DFT results

1. ZrTiVS6 (Cm, No. 8): HSE06+D3(BJ) (remark: doubtful) calculated bandgap 0.3 eV